Computed values

PET-OMAD-S (machine-learned potential) predicts that the (100) surface of TlGaTe2 [I4/mcm] (4.2 Å film) has a surface energy per unit area of 0.2 J m⁻².

DFT-PBEsol predicts that Ni$_2$B [I4/mcm, tetragonal] has a unit-cell parameter a of 4.920 angstrom and a lattice constant c of 4.210 angstrom. As measured, it has a = 4.989, c = 4.246 Å (CuAl2 type, X-ray powder diffraction).

DFT (LDA) gives α-MoSi$_2$ (110) [I4/mmm, tetragonal] (6.8 Å film) an average DOS within approximately ±0.2 eV of the Fermi level of 0.554 states/eV per atom.

DFT (LDA) predicts that HfW$_2$CrN$_2$ (110) [P4mm, tetragonal] (8.6 Å film) (remark: doubtful) has an avg. NN distance r$_{NN}$ of 2.064 angstrom, a film thickness (nucleus to nucleus) of 6.851 angstrom and a shortest nearest-neighbor distance of 1.909 angstrom.